DFT results

When Rh₄O₃ [Pmmm] is calculated with r²SCAN, the ΔE_f is -0.56 eV per atom.

When Li3NbTe4 [P-43m] is calculated with r²SCAN, the ΔE_f is -0.81 eV per atom.